Simulation summary

Q: What does r2SCAN give for oxygen replacing arsenic in ordered Ga0.875Al0.125As (F-43m, no. 216) (an ordered alloy, on the 16e site with 1 Al + 3 Ga neighbours at a mean 2.45 Å)?
A: The distance from the O atom to its nearest neighbour, Al (charge -1) is 1.78 Å and the displacement of the O atom from the lattice site (charge -1) is 0.83 Å.

Task: estimate the DD-RSH-CAM result for oxygen replacing phosphorus in ordered Ga0.75Al0.25P (P-43m, no. 215) (an ordered alloy).
Answer: distance from the O atom to its nearest neighbour, Al (charge +1) 1.83 Å, displacement of the O atom from the lattice site (charge +1) 0.40 Å, distance from the O atom to its nearest neighbour, Al (charge 0) 1.82 Å, displacement of the O atom from the lattice site (charge 0) 0.56 Å, distance from the O atom to its nearest neighbour, Al (charge -1) 1.72 Å and displacement of the O atom from the lattice site (charge -1) 0.83 Å

Task: estimate the DD-RSH-CAM result for oxygen replacing phosphorus in ordered Ga0.25Al0.75P (P-43m, no. 215) (an ordered alloy).
Answer: distance from the O atom to its nearest neighbour, Al (charge +1) 1.92 Å, displacement of the O atom from the lattice site (charge +1) 0.50 Å, distance from the O atom to its nearest neighbour, Al (charge 0) 1.89 Å, displacement of the O atom from the lattice site (charge 0) 0.64 Å, distance from the O atom to its nearest neighbour, Al (charge -1) 1.84 Å and displacement of the O atom from the lattice site (charge -1) 0.84 Å